isolated Au adatom on Mo(110)
functional: r²SCAN+rVV10
nearest-neighbor Mo distance at the saddle point of the minimum-barrier hop: 2.63 Å
height above the topmost atom of the clean surface at the saddle point of the lowest-barrier hop: 2.20 Å
q_Bader(TS), lowest-barrier hop: -0.54 e
magnitude of the adatom's Hirshfeld magnetic moment (spin only) at the easiest hop's transition state: 0.00 Bohr magnetons

isolated Cl adatom on clean β-Mo₂N(001)
functional: rev-vdW-DF2
nearest-neighbor Mo distance at the saddle point of the minimum-barrier hop: 2.37 Å
height above the topmost atom of the clean surface at the saddle point of the lowest-barrier hop: 2.16 Å
q_Bader(TS), lowest-barrier hop: -0.60 e
magnitude of the adatom's Hirshfeld magnetic moment (spin only) at the easiest hop's transition state: 0.00 Bohr magnetons

a single W adatom on two layers of pseudomorphic Mo on W(110)
functional: r²SCAN+rVV10
remark: the added element's arrangement is assumed
closest Mo separation at the energetically most favourable adsorption site: 2.40 Å
adatom height at the lowest-energy site, relative to the outermost atom of the clean surface: 1.80 Å
QTAIM (Bader) charge at the minimum-energy site: -0.21 e
size of the adatom's Hirshfeld spin moment at its lowest-energy binding site: 0.00 Bohr magnetons